Computed values

Compound; Functional; Remark; Result
amorphous Al0.8La0.2O1.5; r²SCAN+rVV10; a learned potential made the glass; "Cahill-Watson-Pohl minimum thermal conductivity at T = 300 K 1.1 W m⁻¹ K⁻¹; Cahill-Pohl minimum thermal conductivity at high temperature 1.4 W m⁻¹ K⁻¹; v_L 6.44 km s⁻¹; S-wave velocity 3.37 km s⁻¹"
amorphous As25Se37.8Si15Te22.2; DFT-HSE06; a learned potential made the glass; calculated band gap (tail states excluded) 1.878 eV